{"formula": "HfZrAu", "sg": "I4mm", "case": "(101) surface, ending in Hf over Zr", "xc": "r2SCAN meta-GGA", "work function [eV]": 3.30}